optB86b-vdW predicts that rhombohedral In$_2$TeS (R3m, No. 160) has a ρ$_{calc}$ of 5.23 g/cc and a signed distance to the hull of all other phases (positive above) of 50 meV per atom.